Calculated properties

Within LC-ωPBE-D3(BJ)/SMD//B3LYP-D4, the wet chemical oxidation of the Zn-Se bond in ZnSe (cluster model Zn(OH)(H2O)2-SeH) by aqueous H2O2 (microsolvated by 3 additional H2O, c(etchant) = 1 mol/L, oxidation in multiple steps) (remark: this method missed its lab check; the change with temperature is unreliable; the metal has fewer neighbors than in many solids, so may react far more easily than its film; the metal may hold too few waters; ωB97M-V's barriers on metals are below measured ones) is found to have a base-10 logarithm of the per-bond Eyring rate in s⁻¹ at 80 °C and an etchant concentration of 1 mol L⁻¹ of -9.5.
Within DFT (PBEsol), the band of the bend of OH bonded to Si (mixed with the Si-O stretch of OH bonded to Si; motion of the slab's own bonds; one mode per cell) at the reacting site after the step H2O(g) → OH* + H* (at two bonded surface atoms (bare Si and bare Si)) on otherwise H-covered Si(110) (1.3 nm² cell) (remark: not checked against measurements; the product may have lower forms; rough, from few k-points) is found to have an integrated IR absorption intensity per cell, summed over both in-plane polarisations of 53 km/mol.
Within transition-state theory on rev-vdW-DF2//r²SCAN+rVV10, the etch step Br2(g) → Br (on 1 O) + Br (on 1 W) (Br2 breaking its Br-Br bond) on clean m-WO3(001) (A = 1.08 nm² per surface cell) (remark: not checked against measurements) is found to have a base-10 logarithm of the forward rate per unoccupied site in s⁻¹, from the gas at 1 Torr, 25 °C of -17.0, a base-10 logarithm of the forward rate per unoccupied site in s⁻¹, from the gas at 1 Torr, 250 °C of -9.1, a base-10 logarithm of the forward rate per unoccupied site in s⁻¹, from the gas at 1 Torr, 600 °C of -4.8, a log10 of the rate constant (s⁻¹) from the adsorbed state at 25 °C of -13.9, a log10 of the rate constant (s⁻¹) from the adsorbed state at 250 °C of -2.9 and a log10 of the rate constant (s⁻¹) from the adsorbed state at 600 °C of 2.9.
Within ωB97M-V/SMD//B3LYP-D4, the third transition state in the aqueous cleavage of the Si-Ge bond of Si(OH)-Ge at a corner of a ten-atom cage cut from silicon and capped with H, as on a (111) face, with Si elsewhere (a cluster model of SiGe) by HF (3 further explicit waters, etchant at 1 mol/L, associative path; at this point: H transfer) is found to have an IAO partial charge of the central Si of 1.12 e and an intrinsic atomic orbital (IAO) charge of the departing germanium of -0.16 e.
the gas-phase proton-transfer reaction Sn(CH3)I3 + HI → SnI4 + CH4 was studied in ωB97M-V//ωB97X-D3(BJ), where its quantum tunnelling correction factor at 100 °C from the Eckart model for the highest transition state equals 3.8, its quantum tunnelling correction factor at 200 °C from the Eckart model for the highest transition state equals 2.1, its quantum tunnelling correction factor at 300 °C from the Eckart model for the highest transition state equals 1.6 and its quantum tunnelling correction factor at 400 °C from the Eckart model for the highest transition state equals 1.4.
Within r²SCAN+rVV10, an otherwise bare NiSi(010) slab (Pnma, with b the smallest lattice parameter) carrying 10.6 N adatoms per nm² (A = 1.13 nm² per surface cell) (remark: a rebuilt layer, which a real surface needn't reach; the starting surface has a lower form) is found to have a no. of broken back bonds (whole cell) of 45.
Within rev-vdW-DF2, the reaction of adsorbed Al(CH3)3 with adsorbed NiCl2 to form adsorbed Al(CH3)3Cl and NiCl on Ni(111) (remark: this method puts whole depositions too far uphill; a bond is so stretched that an adsorbate may be little more than its pieces) is found to have a reaction energy with each species adsorbed separately of 0.23 eV.
Within r²SCAN+rVV10, substrate-free 1L 2H-WS2 containing an intralayer Ru interstitial (remark: the same atoms are lower as another defect; not checked against measurements) is found to have a binding energy of the free neutral atom to the sheet (positive if bound) of 0.89 eV.